We ran B2GP-PLYP-D3(BJ)//ωB97X-D3(BJ) on gaseous ZrCl3⁻ (singlet, anion of: zirconium trichloride) (remark: a ground state's spin is unsure; spin-contaminated) and found that its singlet–triplet splitting ΔE_ST (triplet minus singlet, no ZPE) is 0.08 eV.

We ran PBE0-D3(BJ)//ωB97X-D3(BJ) on gaseous PFBr⁻ (singlet, anion of: bromofluorophosphorus) and found that its singlet–triplet splitting ΔE_ST (triplet minus singlet, no ZPE) is 0.19 eV.